First-principles data

monoclinic Sr2AuSi (P21/m) by r2SCAN (remark: metallic, and in good metals electrons carry most of the heat) → ratio of bulk to shear moduli (K/G) 1.98, speed of sound (longitudinal) 3.51 km/s, sound velocity v_T (shear mode) 1.93 km/s, v_m 2.15 km/s, Debye temperature 208 K, minimum lattice thermal conductivity 0.43 W/mK
MnGa3 (Pnma) by r2SCAN (remark: metallic, and in good metals electrons carry most of the heat) → ratio of bulk to shear moduli (K/G) 1.28, speed of sound (longitudinal) 4.37 km/s, sound velocity v_T (shear mode) 2.71 km/s, v_m 2.98 km/s, Debye temperature 354 K, minimum lattice thermal conductivity 0.86 W/mK
AgBiS2 (R-3m) by r2SCAN → ratio of bulk to shear moduli (K/G) 3.67, speed of sound (longitudinal) 3.60 km/s, sound velocity v_T (shear mode) 1.61 km/s, v_m 1.82 km/s, Debye temperature 192 K, minimum lattice thermal conductivity 0.48 W/mK; vs experiment: AgBiS2 (cation-disordered rock salt cubic, Fm-3m): longitudinal speed of sound = 3047 m/s, or 3.047 km/s, transverse speed of sound = 1476 m/s
monoclinic PdPtB (P2/m) by r2SCAN (remark: metallic, and in good metals electrons carry most of the heat) → ratio of bulk to shear moduli (K/G) 4.10, speed of sound (longitudinal) 4.55 km/s, sound velocity v_T (shear mode) 1.95 km/s, v_m 2.21 km/s, Debye temperature 280 K, minimum lattice thermal conductivity 0.85 W/mK
tetragonal La8SiBi5 (I-4) by r²SCAN+rVV10 (remark: metallic, and in good metals electrons carry most of the heat) → ratio of bulk to shear moduli (K/G) 1.76, speed of sound (longitudinal) 3.33 km/s, sound velocity v_T (shear mode) 1.89 km/s, v_m 2.10 km/s, Debye temperature 195 K, minimum lattice thermal conductivity 0.38 W/mK
monoclinic Sc6Sb2Te3Se (C2/m) by r2SCAN (remark: metallic, and in good metals electrons carry most of the heat) → ratio of bulk to shear moduli (K/G) 1.72, speed of sound (longitudinal) 4.73 km/s, sound velocity v_T (shear mode) 2.71 km/s, v_m 3.01 km/s, Debye temperature 307 K, minimum lattice thermal conductivity 0.67 W/mK
rhombohedral Bi5Al3Cl12 (R-3c) by r²SCAN+rVV10 → ratio of bulk to shear moduli (K/G) 3.65, speed of sound (longitudinal) 2.52 km/s, sound velocity v_T (shear mode) 1.13 km/s, v_m 1.27 km/s, Debye temperature 122 K, minimum lattice thermal conductivity 0.28 W/mK
monoclinic TiTaC (C2/m) by r2SCAN (remark: metallic, and in good metals electrons carry most of the heat) → ratio of bulk to shear moduli (K/G) 1.70, speed of sound (longitudinal) 6.12 km/s, sound velocity v_T (shear mode) 3.51 km/s, v_m 3.90 km/s, Debye temperature 489 K, minimum lattice thermal conductivity 1.3 W/mK
La3Ni2In7 (Cmmm) by r2SCAN (remark: metallic, and in good metals electrons carry most of the heat) → ratio of bulk to shear moduli (K/G) 2.21, speed of sound (longitudinal) 3.84 km/s, sound velocity v_T (shear mode) 2.04 km/s, v_m 2.28 km/s, Debye temperature 233 K, minimum lattice thermal conductivity 0.52 W/mK
Zr5IrZn4 (P4/mmm) by r2SCAN (remark: metallic, and in good metals electrons carry most of the heat) → ratio of bulk to shear moduli (K/G) 3.05, speed of sound (longitudinal) 4.70 km/s, sound velocity v_T (shear mode) 2.24 km/s, v_m 2.52 km/s, Debye temperature 286 K, minimum lattice thermal conductivity 0.74 W/mK
orthorhombic Sr2Pt (Pnnm) by r2SCAN (remark: metallic, and in good metals electrons carry most of the heat) → ratio of bulk to shear moduli (K/G) 1.90, speed of sound (longitudinal) 2.95 km/s, sound velocity v_T (shear mode) 1.64 km/s, v_m 1.83 km/s, Debye temperature 162 K, minimum lattice thermal conductivity 0.31 W/mK
ZnMnF4 (P21/c) by r²SCAN+U → ratio of bulk to shear moduli (K/G) 3.12, speed of sound (longitudinal) 5.79 km/s, sound velocity v_T (shear mode) 2.75 km/s, v_m 3.09 km/s, Debye temperature 398 K, minimum lattice thermal conductivity 1.2 W/mK
tetragonal BaRhBi3 (I4mm) by r²SCAN+rVV10 (remark: metallic, and in good metals electrons carry most of the heat) → ratio of bulk to shear moduli (K/G) 4.12, speed of sound (longitudinal) 2.92 km/s, sound velocity v_T (shear mode) 1.25 km/s, v_m 1.41 km/s, Debye temperature 136 K, minimum lattice thermal conductivity 0.31 W/mK
orthorhombic CdZn4Se4S (Imm2) by r2SCAN → ratio of bulk to shear moduli (K/G) 2.38, speed of sound (longitudinal) 4.40 km/s, sound velocity v_T (shear mode) 2.28 km/s, v_m 2.56 km/s, Debye temperature 267 K, minimum lattice thermal conductivity 0.61 W/mK
UCuSn (P63/mmc) by r2SCAN (remark: metallic, and in good metals electrons carry most of the heat) → ratio of bulk to shear moduli (K/G) 1.76, speed of sound (longitudinal) 3.63 km/s, sound velocity v_T (shear mode) 2.06 km/s, v_m 2.29 km/s, Debye temperature 241 K, minimum lattice thermal conductivity 0.54 W/mK
Zr5Fe2 (C2/c) by r2SCAN (remark: metallic, and in good metals electrons carry most of the heat) → ratio of bulk to shear moduli (K/G) 3.06, speed of sound (longitudinal) 4.47 km/s, sound velocity v_T (shear mode) 2.13 km/s, v_m 2.40 km/s, Debye temperature 264 K, minimum lattice thermal conductivity 0.66 W/mK
Ba3Sr2CaO6 (C2/m) by r2SCAN → ratio of bulk to shear moduli (K/G) 1.81, speed of sound (longitudinal) 5.22 km/s, sound velocity v_T (shear mode) 2.95 km/s, v_m 3.28 km/s, Debye temperature 369 K, minimum lattice thermal conductivity 0.88 W/mK
triclinic LiCaP3O9 (P-1) by r2SCAN → ratio of bulk to shear moduli (K/G) 1.67, speed of sound (longitudinal) 5.92 km/s, sound velocity v_T (shear mode) 3.42 km/s, v_m 3.79 km/s, Debye temperature 496 K, minimum lattice thermal conductivity 1.4 W/mK
rhombohedral Mg4Ag3Ge (R-3m) by r2SCAN (remark: metallic, and in good metals electrons carry most of the heat) → ratio of bulk to shear moduli (K/G) 2.86, speed of sound (longitudinal) 4.18 km/s, sound velocity v_T (shear mode) 2.04 km/s, v_m 2.29 km/s, Debye temperature 259 K, minimum lattice thermal conductivity 0.66 W/mK
tetragonal Mg2Ir4In2B (I4/mmm) by r2SCAN (remark: metallic, and in good metals electrons carry most of the heat) → ratio of bulk to shear moduli (K/G) 2.57, speed of sound (longitudinal) 4.48 km/s, sound velocity v_T (shear mode) 2.27 km/s, v_m 2.54 km/s, Debye temperature 305 K, minimum lattice thermal conductivity 0.82 W/mK
Rb2PtSe2 (Immm) by r²SCAN+rVV10 → ratio of bulk to shear moduli (K/G) 1.99, speed of sound (longitudinal) 3.10 km/s, sound velocity v_T (shear mode) 1.70 km/s, v_m 1.89 km/s, Debye temperature 184 K, minimum lattice thermal conductivity 0.39 W/mK
triclinic Ca3Co3N5 (P-1) by r2SCAN → ratio of bulk to shear moduli (K/G) 2.11, speed of sound (longitudinal) 6.61 km/s, sound velocity v_T (shear mode) 3.56 km/s, v_m 3.98 km/s, Debye temperature 506 K, minimum lattice thermal conductivity 1.4 W/mK
hexagonal Y2RuAl3 (P63/mmc) by r2SCAN (remark: metallic, and in good metals electrons carry most of the heat) → ratio of bulk to shear moduli (K/G) 1.59, speed of sound (longitudinal) 6.08 km/s, sound velocity v_T (shear mode) 3.56 km/s, v_m 3.94 km/s, Debye temperature 439 K, minimum lattice thermal conductivity 1.0 W/mK
monoclinic LaYRu2Si4 (Pm) by r2SCAN (remark: metallic, and in good metals electrons carry most of the heat) → ratio of bulk to shear moduli (K/G) 2.05, speed of sound (longitudinal) 5.97 km/s, sound velocity v_T (shear mode) 3.24 km/s, v_m 3.62 km/s, Debye temperature 408 K, minimum lattice thermal conductivity 0.99 W/mK
ScZrAu2 (Pm) by r2SCAN (remark: metallic, and in good metals electrons carry most of the heat) → ratio of bulk to shear moduli (K/G) 3.97, speed of sound (longitudinal) 3.94 km/s, sound velocity v_T (shear mode) 1.71 km/s, v_m 1.93 km/s, Debye temperature 211 K, minimum lattice thermal conductivity 0.55 W/mK
orthorhombic Pd3Ge (Pnma) by r2SCAN (remark: metallic, and in good metals electrons carry most of the heat) → ratio of bulk to shear moduli (K/G) 3.92, speed of sound (longitudinal) 4.36 km/s, sound velocity v_T (shear mode) 1.90 km/s, v_m 2.15 km/s, Debye temperature 259 K, minimum lattice thermal conductivity 0.74 W/mK
Pr3AlN (Pm-3m) by r²SCAN+rVV10 (remark: metallic, and in good metals electrons carry most of the heat) → ratio of bulk to shear moduli (K/G) 1.44, speed of sound (longitudinal) 5.06 km/s, sound velocity v_T (shear mode) 3.04 km/s, v_m 3.36 km/s, Debye temperature 341 K, minimum lattice thermal conductivity 0.72 W/mK
rhombohedral Y2Ni3Si (R-3m) by r2SCAN (remark: metallic, and in good metals electrons carry most of the heat) → ratio of bulk to shear moduli (K/G) 2.12, speed of sound (longitudinal) 5.50 km/s, sound velocity v_T (shear mode) 2.96 km/s, v_m 3.31 km/s, Debye temperature 395 K, minimum lattice thermal conductivity 1.0 W/mK
tetragonal ScMg3Pt12 (P4/mmm) by r2SCAN (remark: metallic, and in good metals electrons carry most of the heat) → ratio of bulk to shear moduli (K/G) 2.32, speed of sound (longitudinal) 4.44 km/s, sound velocity v_T (shear mode) 2.32 km/s, v_m 2.60 km/s, Debye temperature 312 K, minimum lattice thermal conductivity 0.82 W/mK
tetragonal AgMg2InS4 (I-42m) by r2SCAN → ratio of bulk to shear moduli (K/G) 3.32, speed of sound (longitudinal) 4.86 km/s, sound velocity v_T (shear mode) 2.25 km/s, v_m 2.54 km/s, Debye temperature 263 K, minimum lattice thermal conductivity 0.63 W/mK
KFe2Se3 (Cmcm) by r2SCAN → ratio of bulk to shear moduli (K/G) 1.96, speed of sound (longitudinal) 2.80 km/s, sound velocity v_T (shear mode) 1.54 km/s, v_m 1.72 km/s, Debye temperature 173 K, minimum lattice thermal conductivity 0.37 W/mK
cubic Fe2PtGa (F-43m) by r2SCAN (remark: metallic, and in good metals electrons carry most of the heat) → ratio of bulk to shear moduli (K/G) 3.18, speed of sound (longitudinal) 4.71 km/s, sound velocity v_T (shear mode) 2.22 km/s, v_m 2.49 km/s, Debye temperature 314 K, minimum lattice thermal conductivity 0.91 W/mK